[r2SCAN meta-GGA] Cu₈AlSi₂ [Immm, No. 71], (123) facet: E_ads(H) from r2SCAN = -0.35 eV, *CH₃ adsorption energy ΔE from r2SCAN = 0.47 eV, r2SCAN adsorption energy of H relative to that of CH₃ = -0.82 eV
[r2SCAN meta-GGA] CrB-type NbB [Cmcm, No. 63], (010) facet: E_ads(H) from r2SCAN = -0.99 eV, E_ads(N) from r2SCAN = -2.90 eV, r2SCAN adsorption energy of H relative to that of N = 1.907 eV